Calculations on a chlorine substitutional on selenium (next to 1 Si and 1 Sn) in monoclinic SnGe2SiSe8 (#3) (1 out of 16) with DFT (LDA) yield a cell spin magnetic moment of 1 Bohr magnetons and a highest spin moment of any atom of 0.381 Bohr magnetons. Calculations on an iron substitutional on niobium in B-niobia (#15) (1 out of 8) with r²SCAN+rVV10 yield a cell spin magnetic moment of 3 Bohr magnetons and a highest spin moment of any atom of 1.972 Bohr magnetons. Calculations on a neutral missing antimony atom (next to 4 Al) in orthorhombic Al4GaP2Sb3 (#44) (30-atom simulation cell) with DFT (PBEsol) (remark: doubtful: the moment doesn't fit the electron count, so bands are partly filled on this k-mesh) yield a cell spin magnetic moment of 0.891 Bohr magnetons and a highest spin moment of any atom of 0.144 Bohr magnetons. With r²SCAN+rVV10, we obtain for a molybdenum substitutional on rhenium in trigonal NiRe2O8 (nickel(II) perrhenate) (#164) (1 out of 6) a cell spin magnetic moment of 7 Bohr magnetons and a highest spin moment of any atom of 1.814 Bohr magnetons. With DFT (r2SCAN), we obtain for La substituting for Sr in BaSrS2O8 (P-3m1) (16.7% La) a cell spin magnetic moment of 1 Bohr magnetons and a highest spin moment of any atom of 0.194 Bohr magnetons. Calculations on a phosphorus substitutional on selenium in orthorhombic Fe2SrOSe2 (#59) (1 out of 8) with DFT (r2SCAN) (remark: not the ground state) yield a cell spin magnetic moment of 33 Bohr magnetons and a highest spin moment of any atom of 3.410 Bohr magnetons. Calculations on a copper substitutional on gallium in GaAs (gallium(III) arsenide) (1 out of 16) with DFT (r2SCAN) (remark: doubtful: the moment doesn't fit the electron count, so bands are partly filled on this k-mesh) yield a cell spin magnetic moment of 0.889 Bohr magnetons and a highest spin moment of any atom of 0.167 Bohr magnetons. Calculations on an arsenic substitutional on sulfur (site 3 of 3) in a sheet of N2S3Cl2 (chlorothiodithiazyl chloride) (1 out of 15) with DFT (PBEsol) yield a cell spin magnetic moment of 1 Bohr magnetons and a highest spin moment of any atom of 0.122 Bohr magnetons.